DFT results

compound & space group & method & ΔE_f [eV atom⁻¹] \\
\hline
trigonal Bi2LaIn2Ag & #164 & r2SCAN & -0.2 \\
trigonal Al4CuAg2Pt & #156 & r2SCAN & -0.3 \\
tetragonal GaZn3Cd4Ca2 & #115 & MACE-MPA-0 (machine-learned potential) & -0.2 \\
orthorhombic CrTi2Si6 & #21 & MACE-MPA-0 (machine-learned potential) & -0.5 \\